Co on Zr's site in monoclinic ZrO2 [P21/c] (charge 0, spin 5/2, about C1 symmetry, nucleus: Co with 6 O at 1.84 to 2.15 Å, part of the defect and with the most spin) was studied in DFT-HSE06 (remark: transition-metal guests' couplings missed their lab check; the orbital term is left out, and may be large), where its isotropic ⁵⁹Co hyperfine coupling a equals -131 MHz and its axial ⁵⁹Co hyperfine coupling b (A∥ = a + 2b) equals 36.1 MHz. Ni on Al's site in rhombohedral LaAlO3 [R-3c] (net spin 0 μB at charge +1 and 1 μB at charge 0) was studied in DFT-r2SCAN (remark: such values missed their lab check), where its emission width at 0 K (electron capture at charge +1) equals 0.53 eV. Within rev-vdW-DF2, the band of the symmetric C-H stretch of CH3 bonded to N (6 modes per cell) at the reacting site after the step Mg-O-H* + Hf(NMe2)4 → Mg-O-Hf(NMe2)3* + HNMe2 (earlier: MgCp2 binds at O-H and loses Cp as CpH, then H2O replaces the grafted group's Cp with OH, releasing CpH) on Q³ α-cristobalite SiO2(101) surface (4.9 SiOH nm⁻²) (slab model with a cell area of 1.6 nm²) (remark: not checked against measurements; the product may have lower forms) is found to have an infrared intensity (per cell, field normal to the surface) of 150 km/mol. A Mn-on-Si substitution in zinc-blende Si0.5Ge0.5 (an ordered alloy, charge -1, spin 2, about Cs symmetry, nucleus: Si with 4 Ge at 2.37 to 2.41 Å, 3.95 Å from the atom with the most spin, mean of 2 alike) was studied in PBEsol on HSE06 geometries (remark: may be spin-contaminated), where its net spin on the atom (in its Voronoi cell) equals 0.016 electrons. A substitutional Al impurity next to a substitutional Zn impurity in diamond cubic Si [Fd-3m] (net spin moment: 1 μB for charge 0, 0 μB for charge -1) was studied in DFT-HSE06 (remark: such energies were too low in their lab check), where its vertical emission energy if radiative (electron capture at charge 0) equals 0.87 eV, its vertical photoionization energy (electron release from charge -1) equals 0.98 eV, its vertical emission energy if radiative (hole capture at charge -1) equals 0.16 eV and its vertical photoionization energy (hole release from charge 0) equals 0.27 eV. A Ga atom (with a share of the trapped electrons; neighbours O at 1.87, 1.89 and 1.95 Å; nearest metal Ga at 2.39 Å; 4.68 Å from the defect) at interstitial H (charge -1; as a hydroxyl; nearest metals Ga at 2.4 Å, Zn at 2.5 Å, Zn at 2.5 Å, Ga at 2.6 Å and Ga at 2.7 Å) in amorphous GaZnO_x (Ga/Zn = 5/1) was studied in HSE06 ΔSCF on r²SCAN geometries (remark: not checked against measurements; a learned potential made the glass; metals trap two of the electrons; includes a lasting rearrangement of the glass; without the cell's charged background, about 0.2 eV higher per unit of positive charge), where its core-level Ga 2p binding-energy shift (relative to its element's mean in the defect-free film) equals -0.25 eV. Within RPBE//r²SCAN+rVV10, originally adsorbate-free amorphous Al2O3 following oxygen-to-bromine exchange (5.4 O removed per nm², 2 Br added per O removed) (in-plane supercell area: 1.11 nm2) (remark: a rebuilt layer, which a real surface needn't reach; one patch of a glass that a learned potential made; the slab may be too thin) is found to have a shift of the vacuum level from the unmodified surface (against the potential deep in the slab) of 1.36 eV. Within harmonic transition-state theory on rev-vdW-DF2, N2H4* dissociation to 2 NH2* on the Ir(111) surface covered with 2.9 CH2CHCH2 per nm² (periodic surface cell of 1.03 square nanometres) (remark: this method missed its lab check on clean surfaces' barriers; the layer rearranges into a higher form than its reference, and a lower one may exist) is found to have a log10 of the forward rate constant in s⁻¹ (200 °C) of 10.9, a log10 of the forward rate constant in s⁻¹ (300 °C) of 11.1, a log10 of the forward rate constant in s⁻¹ (400 °C) of 11.3 and a log10 of the backward rate constant in s⁻¹ (300 °C, per site at unit coverages) of 0.7. An O atom (bonded to 2 In and 2 Zn at 1.94 to 2.24 Å) in amorphous In-Ga-Zn oxide (In:Ga:Zn = 2:1:3) (defect-free, quenched sample 4) was studied in DFT-r2SCAN (remark: such values missed their lab check; a learned potential made the glass), where its quadrupole coupling C_Q of ¹⁷O equals 2.25 MHz and its field-gradient asymmetry η equals 0.62. Within PBE0-D3(BJ)/SMD//B3LYP-D4, the aqueous oxidation of the Si-Si bond of SiH2-SiH2 in the ring SiH2(SiH2)4 (a cluster model of amorphous silicon) by H2O2 (3 further explicit waters, etchant at 1 mol/L, an alternative to the lowest path found, one-step oxidation) (remark: this method missed its lab check) is found to have a Gibbs energy barrier at 25 °C (largest rise from the reactants or any minimum reached first) of 119.7 kJ/mol. Within DFT-HSE06, interstitial Fe near the Si4O5N2/Si(001) interface (0.2 Å into the Si from interface 2, bonded to 1 N + 4 Si at charge +2, bonded to 1 N + 5 Si at charge -1) (remark: one site in one model) is found to have a net spin moment (charge state 0) of 2 μB, a length of the Fe atom's shortest bond, to H (charge state 0) of 1.730 Å, an intrinsic atomic orbital (IAO) charge of the Fe atom (charge state 0) of 0.59 e and a largest Hirshfeld spin of one atom, on Fe (charge state 0) of 2.33 μB. Within HSE06 ΔSCF on r²SCAN+rVV10 geometries, a C atom (bonded to 2 H and C, and to Si of the surface) of intact adsorbed GaEt3 on clean β-Si3N4(0001) slab (adsorbed at a surface density of 0.67 × 10¹⁴ per cm²) (remark: its lab check passed, but had no case like this; the surface is metastable, as it has a lower form; partly dissociated, with a bond stretched by over 18%; at best metastable, as a reacted form is lower) is found to have a core-level C 1s binding energy (from the vacuum level of the adsorbate-free surface, calibrated to one measured line) of 290.12 eV. Interstitial Zn at the Ga core of the Lomer edge dislocation in GaAs [F-43m] (Burgers vector 1/2⟨110⟩, line along ⟨110⟩, glide plane (001), core structure: 5/7 ring, one defect per 16.0 Å of line) was studied in dielectric-dependent r²SCAN hybrid on r²SCAN geometries (remark: the same calculation in r2SCAN missed its lab check in Si; may be much too strong, as the cell's other dislocations add to the shear; includes the potential of a charged line, which depends on the cell; the crystal between the cell's cores is strongly sheared), where its binding energy to the dislocation (positive if they attract, charge +2) equals 1.46 eV. Within DFT-HSE06, a F-on-O substitution next to a Sr-on-Hf substitution in ferroelectric orthorhombic HfO2 (ground-state configuration in each charge state) (remark: not checked against measurements) is found to have a change in formation energy at a hydrostatic volume change of -1.5% (charge -1, Fermi level at the valence band top) of 279 meV, a change in formation energy at a hydrostatic volume change of +1.5% (charge -1, Fermi level at the valence band top) of -270 meV, a change in formation energy at -2% biaxial strain in the (001) plane (charge -1, Fermi level at the valence band top) of 432 meV, a change in formation energy at +2% biaxial strain in the (001) plane (charge -1, Fermi level at the valence band top) of -448 meV, a change in formation energy at -1% strain under uniaxial stress along [100] (charge -1, Fermi level at the valence band top) of 54 meV and a change in formation energy at +1% strain under uniaxial stress along [100] (charge -1, Fermi level at the valence band top) of -54 meV. Within r²SCAN+rVV10, the reaction Se-Se + H2 → Se-H + H-Se of one molecule with one Se-Se bond in As2Se3 in the amorphous state (at one 2.37 Å bond picked for a low product, with the attacked Se bonded to 1 Se and 1 As, and the leaving Se to 1 Se and 1 As at an angle of 97° to the bond, with the molecule beside it, before it reacts) (remark: a learned potential made the glass) is found to have a distance from the attacked Se to the leaving Se of 2.37 Å, a distance from the attacked Se to the molecule's attacking H of 4.60 Å, a distance from the molecule's attacking H to the transferred H of 0.75 Å and a distance from the leaving Se to the transferred H of 4.11 Å. the transition state of the gas-phase addition RuOF4 + H2S → Ru(OH)(SH)F4 (singlet path) was studied in ωB97X-D3(BJ) (remark: spin-contaminated), where its H-S distance (breaking bond) equals 1.73 Å, its H-S Mayer bond order (breaking bond) equals 0.41, its Ru-S distance (forming bond) equals 2.45 Å, its Ru-S Mayer bond order (forming bond) equals 0.94, its H-O distance (forming bond) equals 1.13 Å and its H-O Mayer bond order (forming bond) equals 0.54. Within DFT-HSE06, an Y-on-Zr substitution next to H in an interstitial position in ordered Hf0.5Zr0.5O2 [Pc] (net spin moment: 0 μB for charge 0, 1 μB for charge -1) (remark: one charge is never the lowest (negative U); from an extrapolated curve; such values missed their lab check) is found to have a relaxation energy (charge -1, from the geometry of charge 0) of 0.89 eV and a Huang Rhys factor (charge -1, from the geometry of charge 0) of 18. A Mg-on-Al substitution next to a Ti-on-Al substitution in wurtzite AlN (charge +1, spin 1/2, about Cs symmetry, nucleus: N with 3 Al at 1.91 Å and 1 Mg at 2.21 Å, with the most spin) was studied in r²SCAN on HSE06 geometries (remark: in a test radical the isotropic part was over 25% off the all-electron value), where its isotropic ¹⁴N hyperfine coupling a equals 30.1 MHz and its axial ¹⁴N hyperfine coupling b (A∥ = a + 2b) equals 26.0 MHz. Hg on Mg's site in MgO [Fm-3m] (net spin 1 μB at charge -1 and 0 μB at charge -2) was studied in DFT-r2SCAN (remark: such barriers missed their lab check, and real ones can be far lower), where its classical capture barrier from the configuration-coordinate curves (electron capture at charge -1) equals 0.04 eV and its Marcus capture barrier (electron capture at charge -1) equals 0.04 eV. Within ωB97M-V//ωB97X-D3(BJ), the gas-phase dissociative ionization e⁻ + Ni(OH)(hfac) → Ni(hfac) + OH⁺ + 2 e⁻ (hfac: hexafluoroacetylacetonato) (remark: not checked against measurements) is found to have a thermochemical threshold energy at 0 K of 16.34 eV. The band of the Mo-Cl stretch of Cl bonded to Mo (mixed with the W-O stretch of O bonded to Mo and W; one mode per cell) at the reacting site after the step MoO2Cl2 → MoO2Cl* + Cl* on bare m-WO3(001) (slab model with a cell area of 1.1 nm²) was studied in DFT-PBEsol (remark: not checked against measurements; the product may have lower forms; rough, from few k-points), where its infrared intensity (per cell, summed over both in-plane directions) equals 35 km/mol. Within ωB97M-V/SMD//B3LYP-D4, Ti-O bond breaking by F⁻(aq) in TiO2 modeled as a Ti(OH)3-OTi(OH)3 cluster (1 M etchant, 3 more waters treated explicitly, bond from the metal to the incoming group forms first) (remark: this method missed its lab check; includes the metal's uptake of water; the metal may hold too few waters; forms with a further bridge, which can be much lower, were left out) is found to have a Gibbs energy of the first transition state relative to the separated reactants (Ti-F forms, 25 °C) of 15.1 kJ/mol, a Gibbs energy of the second transition state relative to the separated reactants (Ti-O breaks, 25 °C) of 26.0 kJ/mol and a Gibbs energy of the product complex relative to the separated reactants (25 °C) of 4.6 kJ/mol. The reaction Si-H + H2S → Si-SH + H2 of one molecule with one Si-H bond in amorphous hydrogenated silicon with 10 at.% hydrogen content (simulated as H12Si108) (low-product site with a 1.5 Å Si–H bond, target Si bound to 1 H and 3 Si, leaving H bound to 1 Si) was studied in r²SCAN on r²SCAN+rVV10 geometries (remark: the same calculation in r2SCAN+rVV10 missed its lab check on reaction energies; a learned potential made the glass; some cells of the glass have a lower form), where its reaction energy (from the free gas and the empty glass, with the by-product removed to the gas, negative if favourable) equals -0.43 eV. Within HSE06 (partly with r²SCAN force constants) + T-matrix and Boltzmann transport, a Be-on-Ga substitution in ZnInGaO4 [R3m] (modeled as ordered, q = -1 defects at 1E20/cm³, no phonon scattering by electrons or holes) (remark: the same calculation in r2SCAN missed its lab check on dopants that give free carriers; the real, disordered material conducts heat much less well) is found to have a mean phonon-defect scattering rate from the mass change alone (1.5 THz) of 0.34 ns⁻¹ and a mean phonon-defect scattering rate from the mass change alone (4 THz) of 3.6 ns⁻¹. Within DFT-HSE06, a Zn-on-Ga substitution next to a Zn-on-Ga substitution in zinc-blende GaP [F-43m] (charge -1, spin 1/2, about C2v symmetry, nucleus: Ga with 4 P at 2.36 to 2.38 Å, 5.91 Å from the atom with the most spin, mean of 2 alike) (remark: probably depends on the cell's size) is found to have a net spin on the atom (in its Voronoi cell) of 0.010 electrons, a net s spin on the atom (in its PAW sphere) of -0.001 electrons, a net p spin on the atom (in its PAW sphere) of 0.009 electrons and a net d spin on the atom (in its PAW sphere) of 0.005 electrons. wz-GaN:Sr,Zr with 4.17% Sr and 4.17% Zr as percentages of all cation sites (zero stress, single Ga44Sr2Zr2N48 SQS, homogeneous polarization switching via the nonpolar h-BN-like phase) was studied in r²SCAN+rVV10, where its mean travel of the anions relative to the cations equals 1.267 Å and its effective charge of an anion over its travel equals -2.98 e. Si3H8* → SiH3SiHSiH3* + H* on Ru/Si-terminated CsCl-type RuSi(110) with 12.3 O/nm² preadsorbed (periodic surface cell of 0.97 square nanometres) was studied in rev-vdW-DF2 (remark: the layer has a lower arrangement that the search missed; the barrier may be too high, as the path starts above the reactants' lowest state; the surface itself rearranges; counts from the reactant's rearranged layer; the top may be too high, as its layer is in a higher form than the reactant's; the search may have missed a lower arrangement of the layer; may include a further rebuilding of the surface; a lower path, on which other bonds change too, may exist), where its Si-H distance in the transition state (breaking bond) equals 1.67 Å, its magnitude of the transition state's imaginary frequency (rigid slab) equals 74 cm-1, its net Bader charge on the adsorbate in the transition state equals 0.15 e and its zero-point correction to the forward barrier equals 0.02 eV. An O atom (bonded to 3 In; 3.31 Å from the defect) at interstitial H (charge -1; as a hydroxyl; nearest metals In at 2.5 Å, In at 2.5 Å, In at 2.6 Å, In at 2.8 Å and In at 3.2 Å) in amorphous InGaO_x (In/Ga = 3/1) was studied in LAK on r²SCAN geometries (remark: such values missed their lab check; a learned potential made the glass; metals trap two of the electrons, and in HSE06 such forms are almost never as stable as charge +1; includes a lasting rearrangement of the glass), where its quadrupole coupling C_Q of ¹⁷O equals 4.43 MHz. Randomly placed Ar atoms on Mo sites in Mo [Im-3m] (6.0 per 100 lattice sites) was studied in r²SCAN on PBEsol geometries, where its rough share of the projected density of states at the Fermi level (on Mo) equals 98 % and its rough share of the projected density of states at the Fermi level (on Ar) equals 2 %. The reaction Ge-Se + HCl → Ge-Cl + H-Se of one molecule with one Ge-Se bond in GeSe in the amorphous state (at one 2.41 Å bond picked for a low transition state, with the attacked Ge bonded to 1 Se and 3 Ge, and the leaving Se to 2 Ge at an angle of 113° to the bond, with the molecule beside it, before it reacts) was studied in r²SCAN+rVV10 (remark: a learned potential made the glass), where its Bader charge of the attacked Ge equals 0.30 e, its Bader charge of the leaving Se equals -0.61 e, its Bader charge of the molecule's Cl equals -0.39 e and its Bader charge of the transferred H equals 0.33 e. A Ge-on-Ga substitution next to the N vacancy in wurtzite GaN [P63mc] (charge +1, spin 1/2, about C3v symmetry, nucleus: N with 4 Ga at 1.94 to 1.96 Å, 4.56 Å from the atom with the most spin, mean of 6 alike) was studied in DFT-HSE06, where its principal ¹⁴N hyperfine value (smallest in size) equals 0.81 MHz, its principal ¹⁴N hyperfine value (middle in size) equals 0.84 MHz, its principal ¹⁴N hyperfine value (largest in size) equals 1.44 MHz and its core-polarization part of the isotropic ¹⁴N hyperfine coupling equals -0.17 MHz. Within ωB97M-V/SMD//B3LYP-D4 with 12 explicit outer waters, the solution-phase equilibrium C10H16N2O8 + [TiO(H2O)5]²⁺ ⇌ [Ti(C10H14N2O8)(H2O)2]²⁺ + 4 H2O (solvent: water) (ligand, in any protonation state: ethylenediaminetetraacetate) (remark: not checked against measurements, and ωB97M-V/SMD's mean absolute error on binding constants is 2.5 log units; a species often fell apart among outer waters) is found to have a log10 of the equilibrium constant at 25 °C of 4.2 and a standard Gibbs energy of reaction at 25 °C of -23.7 kJ/mol.